formula; system; theory; remark; O 1s XPS binding energy shift (initial-state approximation) referenced to the mean of all O sites in the defect-free film [eV]; initial-state ΔBE(O 1s) vs. the same atom without the defect [eV]
InGaZnO4 in the amorphous phase; "O atom (bonded to 1 In and 2 Ga; 3.02 Å from the defect) at an O vacancy (charge 0; the missing O was bonded to 2 In and 1 Ga; nearest metals In at 1.9 Å, In at 1.9 Å, Ga at 3.0 Å, In at 3.1 Å and Ga at 3.5 Å)"; r²SCAN; "not checked against measurements; a learned potential made the glass; with the core hole its sign may differ"; 0.47; 0.29